CsRbGeCl6 (F-43m) by r2SCAN+rVV10 → mass density 3.35 g/cm³, E$_{compound}$ − E$_{competing}$ phases 4 meV/atom, cohesion energy 3.23 eV atom⁻¹
rhombohedral Al$_{2}$(CN$_{2}$)$_{3}$ (R$\bar{3}$c, no. 167) by r2SCAN → mass density 2.47 g/cm³, E$_{compound}$ − E$_{competing}$ phases 70 meV/atom, cohesion energy 5.87 eV atom⁻¹
ZrGe3 (Cmcm) by r2SCAN → mass density 6.99 g/cm³, E$_{compound}$ − E$_{competing}$ phases 99 meV/atom, cohesion energy 4.70 eV atom⁻¹, density of states at the Fermi level 0.24 per eV per atom
Ba3WO6 (Fm-3m) by r2SCAN → mass density 6.62 g/cm³, E$_{compound}$ − E$_{competing}$ phases 106 meV/atom, cohesion energy 5.95 eV atom⁻¹
tetragonal Li$_{5}$RhN$_{4}$ (P4/m, no. 83) by r2SCAN → mass density 3.89 g/cm³, E$_{compound}$ − E$_{competing}$ phases 64 meV/atom, cohesion energy 3.56 eV atom⁻¹, density of states at the Fermi level 0.24 per eV per atom
tetragonal Mg$_{3}$Zr$_{4}$N$_{7}$ (I4/mmm, no. 139) by PBEsol → mass density 5.63 g/cm³, E$_{compound}$ − E$_{competing}$ phases 25 meV/atom, density of states at the Fermi level 0.10 per eV per atom
hexagonal KLiC$_{12}$ (P6/mmm, no. 191) by r2SCAN → mass density 2.20 g/cm³, E$_{compound}$ − E$_{competing}$ phases 13 meV/atom, cohesion energy 6.73 eV atom⁻¹, density of states at the Fermi level 0.21 per eV per atom
NbTeI (P31m) by r2SCAN+rVV10 → mass density 6.55 g/cm³, E$_{compound}$ − E$_{competing}$ phases 120 meV/atom, cohesion energy 4.08 eV atom⁻¹
NaLaO2 (I41/amd) by r2SCAN+rVV10 → mass density 4.96 g/cm³, E$_{compound}$ − E$_{competing}$ phases -63 meV/atom, cohesion energy 5.69 eV atom⁻¹
Ba4Re6O19 (I23) by r2SCAN → mass density 7.90 g/cm³, E$_{compound}$ − E$_{competing}$ phases 9 meV/atom, cohesion energy 5.92 eV atom⁻¹, density of states at the Fermi level 0.34 per eV per atom
Cs3YBi2 (Ibam) by r2SCAN → mass density 4.68 g/cm³, E$_{compound}$ − E$_{competing}$ phases -27 meV/atom, cohesion energy 2.52 eV atom⁻¹
hexagonal WTe (P6$_{3}$/m, no. 176) by r2SCAN+rVV10 → mass density 9.48 g/cm³, E$_{compound}$ − E$_{competing}$ phases 55 meV/atom, cohesion energy 5.48 eV atom⁻¹, density of states at the Fermi level 0.55 per eV per atom
Rb2BrCl5 (P21/m) by r2SCAN+rVV10 → mass density 3.00 g/cm³, E$_{compound}$ − E$_{competing}$ phases -7 meV/atom, cohesion energy 2.51 eV atom⁻¹
hexagonal Ti$_{2}$VAl$_{5}$B$_{16}$ (P6/mmm, no. 191) by r2SCAN → mass density 3.76 g/cm³, E$_{compound}$ − E$_{competing}$ phases 24 meV/atom, cohesion energy 5.84 eV atom⁻¹, density of states at the Fermi level 0.19 per eV per atom
monoclinic Ba$_{3}$Si$_{4}$H$_{2}$ (C2/c, no. 15) by r2SCAN → mass density 3.80 g/cm³, E$_{compound}$ − E$_{competing}$ phases 51 meV/atom, cohesion energy 3.74 eV atom⁻¹
cubic (SF$_{3}$)(BF$_{4}$) (F23, no. 196) by optB86b-vdW → mass density 1.64 g/cm³, E$_{compound}$ − E$_{competing}$ phases 56 meV/atom
rhombohedral AuScTe$_{2}$ (R$\bar{3}$m, no. 166), spin-restricted by r2SCAN+rVV10 → mass density 6.47 g/cm³, cohesion energy 4.03 eV atom⁻¹
calcium ferrite-type CaAl$_{2}$O$_{4}$ (Pnma, no. 62) by r2SCAN → mass density 4.00 g/cm³, E$_{compound}$ − E$_{competing}$ phases 32 meV/atom, cohesion energy 6.24 eV atom⁻¹ [measured: CaAl2O4 (monoclinic, P21/c): density = 2982 kg/m³]
NaCl-type InSb by r2SCAN+rVV10 → mass density 7.08 g/cm³, E$_{compound}$ − E$_{competing}$ phases 145 meV/atom, cohesion energy 2.78 eV atom⁻¹, density of states at the Fermi level 0.59 per eV per atom [measured: InSb (F-43m): density = 5.775 g/cm³ (298 K), cohesive energy = 542 kJ/mol (heats of formation)]
tetragonal CaYTe$_{2}$ (P4/nmm, no. 129) by r2SCAN+rVV10 → mass density 5.28 g/cm³, cohesion energy 4.62 eV atom⁻¹, density of states at the Fermi level 0.369 per eV per atom
cubic Ac$_{4}$As$_{3}$ (Pm$\bar{3}$m, no. 221) by r2SCAN+rVV10 → mass density 7.40 g/cm³, E$_{compound}$ − E$_{competing}$ phases 85 meV/atom, cohesion energy 4.94 eV atom⁻¹, density of states at the Fermi level 0.50 per eV per atom
Al3CrZr24N32 (Pm-3m) by r2SCAN → mass density 6.30 g/cm³, E$_{compound}$ − E$_{competing}$ phases 31 meV/atom, cohesion energy 6.85 eV atom⁻¹, density of states at the Fermi level 0.14 per eV per atom
tetragonal NaBa$_{2}$WO$_{4}$N (P4mm, no. 99) by r2SCAN → mass density 6.58 g/cm³, E$_{compound}$ − E$_{competing}$ phases 40 meV/atom, cohesion energy 5.57 eV atom⁻¹
rhombohedral ScTiCoNiAs$_{2}$ (R3m, no. 160) by r2SCAN → mass density 6.54 g/cm³, E$_{compound}$ − E$_{competing}$ phases 31 meV/atom, cohesion energy 4.92 eV atom⁻¹
orthorhombic BaBC$_{7}$ (Amm2, no. 38) by r2SCAN → mass density 3.27 g/cm³, E$_{compound}$ − E$_{competing}$ phases 26 meV/atom, cohesion energy 7.01 eV atom⁻¹, density of states at the Fermi level 0.22 per eV per atom
orthorhombic Rb$_{2}$PtAs$_{2}$ (Cmcm, no. 63) by r2SCAN+rVV10 → mass density 5.72 g/cm³, E$_{compound}$ − E$_{competing}$ phases -10 meV/atom, cohesion energy 3.37 eV atom⁻¹
monoclinic Hf$_{4}$Ta$_{3}$Mo$_{4}$Os (C2/m, no. 12) by r2SCAN → mass density 13.76 g/cm³, E$_{compound}$ − E$_{competing}$ phases 2 meV/atom, cohesion energy 6.91 eV atom⁻¹, density of states at the Fermi level 0.52 per eV per atom
hexagonal Ba$_{3}$La$_{2}$Ge$_{2}$Se$_{4}$ (P6$_{3}$/mmc, no. 194) by r2SCAN+rVV10 → mass density 5.62 g/cm³, E$_{compound}$ − E$_{competing}$ phases 35 meV/atom, cohesion energy 5.01 eV atom⁻¹, density of states at the Fermi level 0.19 per eV per atom
Al2Ti2SiO9 (C2/c) by r2SCAN → mass density 4.13 g/cm³, E$_{compound}$ − E$_{competing}$ phases 97 meV/atom, cohesion energy 6.49 eV atom⁻¹
hexagonal V$_{4}$CN$_{3}$ (P$\bar{6}$m2, no. 187) by r2SCAN → mass density 6.19 g/cm³, E$_{compound}$ − E$_{competing}$ phases 112 meV/atom, cohesion energy 6.14 eV atom⁻¹, density of states at the Fermi level 0.44 per eV per atom
rhombohedral MoF$_{3}$ (R$\bar{3}$c, no. 167) by r2SCAN+U → mass density 4.48 g/cm³, E$_{compound}$ − E$_{competing}$ phases -287 meV/atom [measured: density = 4.64 g/cm³ (VF3 type, rhombohedral, powder, directly observed density, not X-ray)]
Co3P (P4/nmm) by r2SCAN → mass density 7.78 g/cm³, E$_{compound}$ − E$_{competing}$ phases 33 meV/atom, cohesion energy 4.70 eV atom⁻¹, density of states at the Fermi level 0.55 per eV per atom